Task: estimate the MACE-MPA-0 (machine-learned potential) result for orthorhombic CuIr₂Y₂ (Immm) (-1.5% strain applied along the [010] axis).
Answer: elastic strain energy 1.200 meV/atom and uniaxial stress (tension positive) -1.303 GPa

Q: What does DFT (PBEsol) give for trigonal ZrSiC₂ (P3m1) ((0001) plane strained biaxially by -1.2%)?
A: The elastic strain energy is 2.685 meV/atom and the average in-plane stress (σ_xx + σ_yy)/2 (tensile > 0) is -2.674 GPa.